{"compound": "FeCoPtAu5", "space_group": "Pmm2", "method": "MS-PBEl", "remark": "doubtful: it includes the strain energy of another functional's geometry", "heat of formation [eV per atom]": 0.0}
{"compound": "orthorhombic Ga4Al3Sb3As4", "space_group": "Imm2", "method": "PBEsol", "heat of formation [eV per atom]": -0.2}
{"compound": "rhombohedral Rb2KCu3Sb2", "space_group": "R-3m", "method": "HSE06", "heat of formation [eV per atom]": -0.3}
{"compound": "Ba2Pb2Sb2O", "space_group": "I4/mmm", "method": "WC", "remark": "doubtful: it includes the strain energy of another functional's geometry", "heat of formation [eV per atom]": -0.9}
{"compound": "AsS2", "space_group": "P21", "method": "rev-vdW-DF2", "heat of formation [eV per atom]": -0.2}
{"compound": "AuZn", "space_group": "P21/m", "method": "r²SCAN", "heat of formation [eV per atom]": -0.2, "measured": "AuZn (Pm-3m): formation enthalpy = -46.1 kJ/mol (298 K)"}
{"compound": "tetragonal ordered BeS0.5Se0.5", "space_group": "I-42d", "method": "PET-OMAD-S (machine-learned potential)", "heat of formation [eV per atom]": -1.0}
{"compound": "tetragonal Cr4N3", "space_group": "I4/mmm", "method": "SevenNet-0 (machine-learned potential)", "heat of formation [eV per atom]": -0.5}
{"compound": "Ba2PbSe4", "space_group": "I4/mmm", "method": "MACE-MPA-0 (machine-learned potential)", "heat of formation [eV per atom]": -1.1}
{"compound": "hexagonal MoPt2", "space_group": "P6/mmm", "method": "TPSS", "remark": "doubtful: it includes the strain energy of another functional's geometry", "heat of formation [eV per atom]": -0.2}
{"compound": "tetragonal ordered Ba0.5Sr0.5Ca2PBi", "space_group": "I4mm", "method": "r²SCAN", "heat of formation [eV per atom]": -1.2}
{"compound": "tetragonal RuCu4Ag4", "space_group": "I4/mmm", "method": "SOGGA11", "remark": "doubtful: it includes the strain energy of another functional's geometry", "heat of formation [eV per atom]": 0.3}
{"compound": "hexagonal SrNiPdSi", "space_group": "P-6m2", "method": "WC", "heat of formation [eV per atom]": -0.6}
{"compound": "Ba2LaBiO6", "space_group": "R-3", "method": "WC", "remark": "doubtful: it includes the strain energy of another functional's geometry", "heat of formation [eV per atom]": -2.4}
{"compound": "tetragonal Ru2NiAl3", "space_group": "P4/mmm", "method": "rSCAN", "remark": "doubtful: it includes the strain energy of another functional's geometry", "heat of formation [eV per atom]": -0.7}
{"compound": "MgPbSn2Te4", "space_group": "Imma", "system": "Imma order with 46% unlike pairs", "method": "PET-OMAD-S (machine-learned potential)", "heat of formation [eV per atom]": -0.4}
{"compound": "tetragonal Ba2Cu4Zn3Ga", "space_group": "P-4m2", "method": "SevenNet-0 (machine-learned potential)", "heat of formation [eV per atom]": -0.2}
{"compound": "La2Fe2Al2C", "space_group": "C2/m", "method": "r²SCAN", "heat of formation [eV per atom]": -0.2}
{"compound": "rhombohedral Sc4CoPd2Zn", "space_group": "R-3m", "method": "PBEsol", "heat of formation [eV per atom]": -0.6}
{"compound": "tetragonal Ni3Cu5", "space_group": "P4mm", "method": "PBEsol", "heat of formation [eV per atom]": 0.0}
{"compound": "monoclinic CuHgAlSe3", "space_group": "Cm", "method": "r²SCAN", "heat of formation [eV per atom]": -0.6}
{"compound": "cubic FeCo2Pb", "space_group": "Fm-3m", "method": "vdW-DF2", "remark": "doubtful: it includes the strain energy of another functional's geometry", "heat of formation [eV per atom]": 0.6}
{"compound": "rhombohedral ZrTiV3Ni", "space_group": "R3m", "method": "PBEsol", "heat of formation [eV per atom]": -0.1}
{"compound": "trigonal Na2TeF6", "space_group": "P-31c", "method": "PBEsol", "heat of formation [eV per atom]": -2.4}